{"compound": "Rb2KScF6", "space_group": "I4/m", "system": "(001) surface, ending in half a plane of Rb over F, from the bulk band edges", "method": "r²SCAN", "IP [eV]": 6.84}
{"compound": "Sr2B2O5", "space_group": "P21/c", "system": "(100) surface, ending in O over Sr and O, from the bulk band edges", "method": "r²SCAN", "IP [eV]": 4.92}
{"compound": "(11-20)-oriented cinnabar-type HgTe surface", "system": "Te-terminated, with 2 Hg (out of 3 Hg) and Te beneath, from the bulk band edges", "method": "r2SCAN+rVV10", "IP [eV]": 5.16, "measured": "HgTe (F-43m): ionisation energy = 5.5 eV (photoelectric threshold)"}
{"compound": "(0001)-oriented La2O2Se surface", "space_group": "P-3m1", "system": "O-terminated, with La beneath, from the bulk band edges", "method": "r²SCAN", "IP [eV]": 4.58}
{"compound": "(110)-oriented CsCuBr3 surface", "space_group": "C2221", "system": "Cs-terminated, with Br beneath, from the bulk band edges", "method": "r2SCAN+rVV10", "IP [eV]": 5.24}
{"compound": "(100)-oriented Ba3AsN surface", "space_group": "C2/m", "system": "BaAs-terminated, with 2 Ba beneath, from the bulk band edges", "method": "r2SCAN+rVV10", "IP [eV]": 2.95}
{"compound": "(201)-oriented SrCu(SeO3)2 surface", "space_group": "C2/c", "system": "terminated by a half-occupied layer of Sr, with SeO beneath, from the bulk band edges", "method": "r²SCAN", "IP [eV]": 5.79}
{"compound": "(10-2)-oriented CuGeO3 surface", "space_group": "P21/c", "system": "O-terminated, with CuGeO beneath, from the bulk band edges", "method": "HSE", "IP [eV]": 7.93}
{"compound": "(100)-oriented Mg2Zn3SeS4 surface", "space_group": "I-4m2", "system": "Mg2Zn3SeS4-terminated, with Mg2Zn3SeS4 beneath, from the bulk band edges", "method": "HSE", "IP [eV]": 6.88}
{"compound": "(121)-oriented Sr3MgGe2 surface", "space_group": "Ibam", "system": "Sr-terminated, with Sr beneath, from the bulk band edges", "method": "HSE", "IP [eV]": 2.32}
{"compound": "(103)-oriented BaAu2Se2 surface", "space_group": "I41/amd", "system": "terminated by a half-occupied layer of Au, with Se beneath, from the bulk band edges", "method": "r2SCAN+rVV10", "IP [eV]": 4.87}
{"compound": "(20-1)-oriented FeV2Se4 surface", "space_group": "Cm", "system": "Se-terminated, with Se and V beneath, from the bulk band edges", "method": "HSE", "IP [eV]": 5.19}